Simulation summary

## CdHgS2 [I-42d], (110) surface, 4.1 Å film
DFT (r2SCAN) results
electron affinity: 4.04 eV

## SrMg2F6 [P-31m], (11-20) facet, 7.9-Å-thick slab
DFT (r2SCAN) results
electron affinity: 1.85 eV

## AgSbS [Pnma], (100) facet, 18.5-Å-thick slab
rev-vdW-DF2 results
electron affinity: 4.59 eV

## MgGa2SiN4 [I-42m], (100) surface, 11.4 Å film
DFT (PBEsol) results
electron affinity: 5.78 eV

## CaH2F4 [Fddd], (010) facet, 12.6-Å-thick slab
DFT (LDA) results
electron affinity: 1.91 eV

## RbTlI2 [R3m], (11-20) facet, 9.8-Å-thick slab
TASK results
electron affinity: 0.50 eV

## lead hafnium oxide [R-3], (11-20) facet, 8.5-Å-thick slab
DFT (PBEsol) results
electron affinity: 2.80 eV

## PbCdBr2I2 [C2/m], sheet, 4 layers
N12 results
electron affinity: 3.71 eV

## CdHg2Zn2Se5 [Imm2], (010) facet, 6.3-Å-thick slab
hybrid DFT (HSE06) results
electron affinity: 4.07 eV

## ZrSe2Br2 [P-1], nanosheet, 2 ML
DFT (LDA) results
electron affinity: 4.74 eV

## MoSTe, Sb substituting for Mo (8-fold site) in a sheet, 1 in 12
r2SCAN+rVV10 results
electron affinity: 4.96 eV

## calcia [P6_3/mmc], (10-10) facet, 10.3-Å-thick slab
hybrid DFT (HSE06) results
electron affinity: 1.09 eV
expt.: CaO (Fm-3m): electron affinity = 1 eV